Simulation summary

We ran one-shot HSE06 on r2SCAN+rVV10 orbitals and geometries on a P-3m1 hexagonal La2O3 (11-20) film, free-standing, 8 cation layers (orientation given for a 3.9 × 3.9 × 6.1 Å bulk cell, each surface carrying 2 adsorbed HF per 41 Å²) (remark: not checked against measurements) and found that its surface energy per unit area (mean of both faces, relative to the crystal and free HF at 0 K) is -0.8 J m⁻², its energy relative to bulk hexagonal (P-3m1) phase and free HF at 0 K is -255.2 meV per cation and its ΔE_ads per HF vs. the bare slab (exothermic if negative) is -2.365 eV.
We ran DFT-PBEsol on nitrogen diffusion in bulk face-centered cubic copper (remark: the same calculation in r2SCAN missed its lab check) and found that its energy of N in the substitutional position above its ground-state configuration there is 0.87 eV and its energy of interstitial N above the most favourable N configuration there is 0.00 eV.
When an In atom (bonded to 5 O; to 6 O without the defect; 2.14 Å from the defect) at an O vacancy (charge 0; the missing O was bonded to 4 In; nearest metals In at 1.7 Å, In at 2.1 Å, In at 2.1 Å, In at 2.3 Å and Ga at 3.3 Å) in a-InGaZnO (In:Ga:Zn = 3:2:1) is calculated with DFT-r2SCAN (remark: not checked against measurements; a learned potential made the glass; with the core hole its sign may differ), the In 1s binding energy shift in the initial-state approximation, relative to the In mean in the pristine film is 0.26 eV and the defect-induced initial-state shift in the In 1s binding energy of the same atom is 0.65 eV.
We ran binary-encounter-Bethe (BEB) theory on Hartree-Fock orbitals with an ωB97M-V threshold on gaseous PdCl2(tmeda) (name: dichloro(tetramethylethylenediamine)palladium) (remark: not checked against measurements; its ionization threshold is unsure) and found that its electron-impact TICS at 10 eV is 0.356 Å², its electron-impact TICS at 12 eV is 1.77 Å², its electron-impact TICS at 15 eV is 4.53 Å², its electron-impact TICS at 20 eV is 10.7 Å², its electron-impact TICS at 30 eV is 20.3 Å² and its electron-impact TICS at 50 eV is 28.8 Å².